Computed values

formula; space group; method; result
tetragonal strontium silver magnesium fluoride SrAgMgF6; P42nm; hybrid DFT (HSE06); calculated smallest valence-to-conduction band separation at the same k-point 2.56 eV
RbHg2InF8; P-1; r2SCAN shifted to the HSE06 gap; "n (λ = 589 nm, E at 37° to a) 1.55; index of refraction at 589 nm along a principal axis tilted 46° from b 1.58; n (λ = 589 nm, E at 42° to c) 1.64"
tetragonal intermetallic EuCu4Al8; I4/mmm; DFT (r2SCAN); "Fermi-level DOS projected onto Eu 5d orbitals (per eV per Eu atom) 0.35; Fermi-level DOS projected onto Eu 4f orbitals (per eV per Eu atom) 0.41; Fermi-level DOS projected onto Cu 3d orbitals (per eV per Cu atom) 0.052; Fermi-level DOS projected onto Al 3p orbitals (per eV per Al atom) 0.15"
Ba6Ga2Sn; Immm; DFT (r2SCAN); "first-neighbor distance r(Ga–Ga) 2.49 Å; Ba–Ga nearest-neighbor distance 3.42 Å; Ba–Sn nearest-neighbor distance 3.66 Å"
orthorhombic europium beryllium oxide Eu3BeO5; Pnma; DFT (r2SCAN); avg. Im ε_inter for λ from 800 to 2500 nm 1.6
AgZn14Ga; Amm2; DFT (r2SCAN); formation enthalpy 0.0 eV per atom
rhombohedral Sc8C3OSe4; R-3m; DFT (r2SCAN); "bare plasma frequency ωpl 3.23 eV; vF,rms 4.60 ×10⁵ m/s; ρ·λ 22.8 ×10⁻¹⁶ Ω m²; lowest Drude plasma frequency 2.47 eV; plasma frequency along the direction where it is highest 3.54 eV; resistivity–mean free path product along the best axis 19.3 ×10⁻¹⁶ Ω m²"
monoclinic C2H5NS; P21/c; r2SCAN+rVV10; "⟨V_Bader⟩(C) 9.4 Å³; ⟨V_Bader⟩(H) 5.0 Å³; ⟨V_Bader⟩(N) 16.2 Å³; ⟨V_Bader⟩(S) 30.2 Å³"
NaCaCrH6; F-43m; DFT (r2SCAN); formation enthalpy -0.4 eV per atom
hexagonal Nb4C2BiAs; P-6m2; DFT (r2SCAN); calculated E_gap with SO coupling 0.00 eV
tetragonal intermetallic ZrCoAl5; P4/mmm; DFT (r2SCAN); "second-order elastic constant C11 255 GPa; second-order elastic constant C12 45.1 GPa; second-order elastic constant C13 56.9 GPa; second-order elastic constant C33 265 GPa; second-order elastic constant C44 77.8 GPa; second-order elastic constant C66 81.0 GPa"
tetragonal intermetallic Sc4Mg3Rh; P4/mmm; DFT (r2SCAN); ρλ figure of merit along the worst transport axis 16.0 ×10⁻¹⁶ Ω m²
tetragonal intermetallic SrPd2GaAl; P4/nmm; DFT (r2SCAN); formation enthalpy -0.8 eV per atom
orthorhombic RbNpO2(CO3); Pmn21; r2SCAN shifted to the HSE06 gap; "direct absorption edge (α = 1 μm⁻¹) 4.07 eV; calculated E_onset − Eg 0.10 eV; direct absorption edge (α = 10 μm⁻¹) 7.24 eV; direct contribution to the absorption coefficient at 589 nm 0.00 per μm; photovoltaic efficiency limit of a 0.5 μm film from direct optical transitions 0.0 %"
wolframite-type InVO4; -; r2SCAN shifted to the HSE06 gap; "static refractive index n(0) 2.42; ε∞ 5.85; refractive index at 589 nm 2.57; optical anisotropy Δn in the long-wavelength limit 0.187; birefringence (λ = 589 nm) 0.234; Abbe number (νd) 12"
tetragonal barium zinc bismuth fluoride BaZnBiF; P4/nmm; r2SCAN+rVV10; formation enthalpy -1.9 eV per atom